Q: What does PBE give for SnGe2O6 (#21) (remark: doubtful: it includes the strain energy of another functional's geometry)?
A: The enthalpy of formation is -1.39 eV/atom.

Task: estimate the rev-vdW-DF2 result for HfGe4SiN8 (C2/m).
Answer: enthalpy of formation -0.46 eV/atom

Task: estimate the PET-MAD-S 1.6 (machine-learned potential) result for niobium vanadium titanium silicide (NbVTi2Si4) (#47).
Answer: enthalpy of formation -0.41 eV/atom

Q: What does LDA give for AlGaBN3 (#156) (remark: doubtful: it includes the strain energy of another functional's geometry)?
A: The enthalpy of formation is -1.07 eV/atom.

Task: estimate the MACE-MPA-0 (machine-learned potential) result for intermetallic RhNi2 (#164).
Answer: enthalpy of formation 0.06 eV/atom

Task: estimate the MACE-MPA-0 (machine-learned potential) result for lead magnesium zinc nitride (PbMgZnN2) (#13).
Answer: enthalpy of formation 0.02 eV/atom

Q: What does PET-OMat-S (machine-learned potential) give for Sn3C2Ge (#156)?
A: The enthalpy of formation is 0.72 eV/atom.

Task: estimate the PBE result for aluminum selenide (Al6Se7) (#11) (remark: doubtful: it includes the strain energy of another functional's geometry).
Answer: enthalpy of formation -0.64 eV/atom

Q: What does PBEsol give for titanium tungsten oxide (TiWO5) (#26)?
A: The enthalpy of formation is -2.47 eV/atom.

Q: What does PET-OMat-S (machine-learned potential) give for intermetallic Fe2Co3Au3 (#47)?
A: The enthalpy of formation is 0.13 eV/atom.

Q: What does PBE give for intermetallic PdAuCu2Sn2 (#65)?
A: The enthalpy of formation is -0.18 eV/atom.

Q: What does r2SCAN give for scandium tantalum oxide (ScTaO4) (#36) (remark: doubtful: it includes the strain energy of another functional's geometry)?
A: The enthalpy of formation is -3.36 eV/atom.

Q: What does PBE+D3 give for lithium silver indium telluride (LiAgIn2Te4) (#82)?
A: The enthalpy of formation is -0.55 eV/atom.

Task: estimate the SevenNet-l3i5 (machine-learned potential) result for MgSn2O3 (P4mm) (remark: doubtful: it includes the strain energy of another functional's geometry).
Answer: enthalpy of formation -1.59 eV/atom

Q: What does PBE give for Nb2K2O3Se3 (#160)?
A: The enthalpy of formation is -1.48 eV/atom.

Task: estimate the PBE result for Ga4PAs3 (#156).
Answer: enthalpy of formation -0.35 eV/atom